{"compound": "InAl2GaAs2Sb2", "space_group": "Pm", "method": "PET-OMAD-S (machine-learned potential)", "volume per atom [Å3/atom]": 27.1}
{"compound": "Si1 Sn1", "space_group": "P6_3mc", "method": "PET-OMAD-S (machine-learned potential)", "volume per atom [Å3/atom]": 26.9}